Ca2C3 (Pnnm) was studied in r2SCAN, where its volume equals 17.1 Å³/atom.

W6Mo3Cr3C7N5 (P1, triclinic) (ε_biax = +0.5% in the (001) plane) was studied in HSE06, where its density of states within about 0.4 eV of the Fermi level equals 0.263 states/eV per atom, its energy relative to the unstrained cell equals 1.193 meV/atom and its mean in-plane stress, positive in tension equals 4.043 GPa.

CaLaIr4As4 (P4/mmm, tetragonal) (+4.5% biaxial strain parallel to (001), zero out-of-plane strain) was studied in r2SCAN, where its mean distance to the nearest neighbour equals 2.684 Å, its shortest distance from Ca to its first shell of neighbours equals 3.393 Å and its longest distance from Ca to its first shell of neighbours equals 3.629 Å.

C3F3BrN2S3 (P2_1/m, monoclinic) was studied in HSE06+D3(BJ) (remark: doubtful), where its hole mass (harmonic mean over directions) equals 2.585 m_e.

TiMnTe8 (P422) was studied in PBEsol (remark: doubtful), where its spin polarisation near the Fermi level equals 31.31 %.

Li2MgNi3H9 (P-3m1, trigonal) was studied in WC, where its computed band gap equals 0.00 eV.

ZnMnAsO (P4/nmm, tetragonal) (up-down-up-down spin configuration) was studied in LDA, where its largest spin moment on one atom equals 3.281 μB and its energy relative to the parallel start equals -68.44 meV per Mn atom.

MoTlOCl4 (C2) was studied in LDA (remark: doubtful: it includes the strain energy of another functional's geometry), where its formation energy equals -1.34 eV/atom.

Within PET-OMAD-S (machine-learned potential), GaBNSb (P3m1, trigonal) (remark: doubtful: it includes the strain energy of another functional's geometry) is found to have a formation energy of 0.12 eV/atom.

NiB4 (R-3m, rhombohedral) (ε_biax = +1.6% in the (0001) plane) was studied in HSE06, where its density of states within about 0.2 eV of the Fermi level equals 0.110 states/eV per atom, its energy relative to the unstrained cell equals 5.025 meV/atom and its mean in-plane stress, positive in tension equals 6.841 GPa.

Within HSE06, orthorhombic perovskite SrZrO3 (Pnma, orthorhombic) (ε_biax = +3% in the (100) plane) is found to have a computed smallest direct gap of 4.981 eV, an energy relative to the unstrained cell of 22.07 meV/atom and a mean in-plane stress, positive in tension of 8.113 GPa.

Within r2SCAN, Sc3O (P6322) (+1.5% biaxial strain in the (0001) plane) is found to have a density of states within about 0.2 eV of the Fermi level of 1.246 states/eV per atom, an energy relative to the unstrained cell of 4.530 meV/atom and a mean in-plane stress, positive in tension of 2.730 GPa.

MgRhF6 (R-3, rhombohedral) was studied in PBEsol, where its density of states within about 0.4 eV of the Fermi level equals 0.621 states/eV per atom, its spin polarisation near the Fermi level equals -58.72 % and its largest spin moment on one atom equals 0.518 μB.

Within rSCAN, NbRh2Cu3Al2 (P3m1, trigonal) is found to have a density of states within about 0.2 eV of the Fermi level of 0.455 states/eV per atom.

Li2NaTaSe2S2 (Fmm2) was studied in HSE06, where its computed band gap equals 3.19 eV.

Within PBEsol, Co2Cu2Ni3 (Cm, monoclinic) is found to have a net magnetic moment of 0.71 μB/atom.

Ti5Ge (Cmmm, orthorhombic) was studied in MACE-MPA-0 (machine-learned potential) (remark: doubtful: it relaxed to a cell whose proportions differ from the given one's by over 8%), where its volume equals 16.3 Å³/atom.

TiNi5As (P4/mmm, tetragonal) was studied in optPBE-vdW (remark: doubtful: it includes the strain energy of another functional's geometry), where its formation energy equals -0.32 eV/atom.

Ta3Tl2S6 (R32, rhombohedral) was studied in AM05, where its density of states within about 0.4 eV of the Fermi level equals 0.272 states/eV per atom.

Ni7Co (R-3m, rhombohedral) (using the Fe7Co cell parameters) was studied in AM05, where its density of states within about 0.2 eV of the Fermi level equals 1.683 states/eV per atom, its spin polarisation near the Fermi level equals -73.35 % and its largest spin moment on one atom equals 1.875 μB.

Within HSE06, Hf3Pd2Al3 (P-62m, hexagonal) is found to have a density of states within about 0.2 eV of the Fermi level of 0.434 states/eV per atom.

Within HSE06+D3, CH4N2Se (P2_12_12, orthorhombic) (at 1 gigapascals) (remark: doubtful) is found to have a hole mass (harmonic mean over directions) of 1.088 m_e.

ZrSeTe (Immm, orthorhombic) (at 4.5 gigapascals) was studied in r2SCAN+D3(BJ), where its volume equals 26.6 Å³/atom.

MgHgZnS3 (P3m1, trigonal) was studied in PBEsol, where its elastic constant C13 equals 44.05 GPa, its elastic constant C33 equals 107.9 GPa, its elastic constant C44 equals 17.08 GPa, its Poisson's ratio (Hill average) equals 0.358, its longitudinal speed of sound in a polycrystal equals 4.349 km/s and its transverse speed of sound in a polycrystal equals 2.045 km/s.